Computed values

| crystal | space group | case | method | remark | result |
|---|---|---|---|---|---|
| non-crystalline SiO₂ with 4.1 surface OH groups per square nanometer | - | reaction O-H* + TaCl5 → O-TaCl4* + HCl, supercell area 1.45 nm², p_gas = 10 Pa | transition-state theory on optB88-vdW//r2SCAN+rVV10 | r2SCAN+rVV10 missed its lab check on sticking probabilities; a lower path may exist; one patch of a glass that a learned potential made; the saddle may be that of another motion; the slab has a lower form | log10 of the net rate per site in s⁻¹, ignoring competing reactions (150 °C) 4.1; log10 of the net rate per site in s⁻¹, ignoring competing reactions (250 °C) 4.1; log10 of the net rate per site in s⁻¹, ignoring competing reactions (350 °C) 4.0; log10 of the net rate per site in s⁻¹, ignoring competing reactions (450 °C) 3.9 |
| pristine Ru(0001) | - | ordered monolayer of the alcohol C18H38O (R-OH → RO* + ½ H2, R = octadecyl), coverage 4.54 molecules nm⁻², 2 per surface cell | rev-vdW-DF2 | not checked against measurements | reaction energy per molecule (from the uncoated surface and the gas, negative if favourable) -2.22 eV; reaction energy per area (from the uncoated surface and the gas, negative if favourable) -10.1 eV/nm²; work function of the uncoated surface 5.37 eV |
| α-quartz GeO2 | P3121 | vacancy of Ge next to interstitial H, charge -1, atom: Ge with 4 O at 1.68 to 1.81 Å, 2.9 Å from the defect | r2SCAN ΔSCF | such values missed their lab check | core-level Ge 2p binding-energy shift (relative to the perfect crystal) -1.63 eV; initial-state part of the Ge 2p shift (relative to the perfect crystal) -1.60 eV; final-state (screening) part of the Ge 2p shift (relative to the perfect crystal) -0.03 eV |
| reaction SiF₃(OSiH₃) + H₃PO₄ → SiF₃(OP(O)(OH)₂) + SiH₃(OH) in aqueous solution | - | pure water as a continuum only, non-dissociated solutes at 1 mol/L | r2SCAN-D4/SMD//B3LYP-D4 | checked against only a few measurements | Gibbs energy of reaction at 25 °C 24.9 kJ/mol |
| Ir(acac)(CO) + HCl → IrH(acac)Cl(CO) (gas-phase oxidative addition) | - | acac: acetylacetonate | ωB97X-D3(BJ) | - | Cl-H distance (broken bond, in the product) 2.86 Å; Cl-H Mayer bond order (broken bond, in the product) 0.02; Ir-Cl distance (new bond in the product) 2.30 Å; Ir-Cl Mayer bond order (new bond in the product) 0.88; Ir-H distance (new bond in the product) 1.53 Å; Ir-H Mayer bond order (new bond in the product) 0.97 |
| the gas-phase ion-pair formation e⁻ + Mo(PhEt)(CO)3 → Mo(PhEt)(CO)2⁻ + CO⁺ + e⁻ | - | PhEt: ethylbenzene | B2GP-PLYP-D3(BJ)//ωB97X-D3(BJ) | not checked against measurements | thermochemical threshold energy at 0 K 15.08 eV |
| amorphous In-Ga oxide (In:Ga = 1:2) | - | Ga atom (bonded to 5 O; 3.93 Å from the defect) at interstitial H (charge +1; as a hydroxyl; nearest metals Ga at 2.5 Å, Ga at 2.6 Å, In at 2.7 Å, Ga at 2.7 Å and In at 2.9 Å) | DFT (r2SCAN) | not checked against measurements; a learned potential made the glass; includes a lasting rearrangement of the glass; without the cell's charged background, about 0.2 eV higher per unit of positive charge; with the core hole its sign may differ | initial-state Ga 1s binding-energy shift (relative to its element's mean in the defect-free film) 0.21 eV; initial-state Ga 1s binding-energy shift (relative to the same atom without the defect) 0.16 eV |
| H loss from adsorbed cyclo[C(CH₂)CHCHCHCH] to give adsorbed cyclo[C(CH₂)CCHCHCH] and adsorbed H on Sc/Si-terminated ScSi(010) (axes ordered c < a < b) | - | - | rev-vdW-DF2 | - | C-H distance in the transition state (breaking bond) 1.57 Å; magnitude of the transition state's imaginary frequency (rigid slab) 1149 cm-1; net Bader charge on the adsorbate in the transition state -1.79 e; zero-point correction to the forward barrier -0.19 eV |
| β-LiAl | Fd-3m | (110) top surface, current along [1-10], single crystal with fully diffuse surfaces | r2SCAN + a Boltzmann size-effect model | not checked against measurements; its bulk resistivity comes from a calculation that missed its lab check | square-wire resistivity at 295 K (5 nm wide) 120 μΩ cm; square-wire resistivity at 295 K (10 nm wide) 80.9 μΩ cm; square-wire resistivity at 295 K (20 nm wide) 60.0 μΩ cm |
| cyclo[CH₂CH₂CH₂CH₂CHCH] adsorbate on the Si-terminated (110) surface of Mo₅Si₃ | - | - | RPBE//rev-vdW-DF2 | the same calculation in rev-vdW-DF2 missed its lab check | adsorption energy (negative if bound) -0.33 eV; formation energy (against CH4(g) and H2(g)) 5.70 eV |
| diamond cubic silicon | - | point defect Ir_Si, charge 0, spin 1/2, about C3v symmetry, nucleus: Si with 4 Si at 2.35 to 2.36 Å, 6.01 Å from the atom with the most spin, mean of 3 alike | hybrid DFT (HSE06) | - | net spin on the atom (in its Voronoi cell) 0.018 electrons; net s spin on the atom (in its PAW sphere) 0.002 electrons; net p spin on the atom (in its PAW sphere) 0.006 electrons |
| 180° DW on (010) in o-Zr₀.₇₅Hf₀.₂₅O₂ (Pca21) | - | with the tetragonal pattern reversed and the polar layers in register, which is locally Pbca, cations ordered with one Hf in each 12-atom cell | r2SCAN+rVV10 | - | mean bond length of Hf (inside a domain) 2.144 Å; mean bond length of Zr (inside a domain) 2.160 Å; mean bond length of Hf (at the wall) 2.143 Å; mean bond length of Zr (at the wall) 2.158 Å; mean bond length of Hf (at the moving wall's transition state) 2.129 Å; mean bond length of Zr (at the moving wall's transition state) 2.150 Å |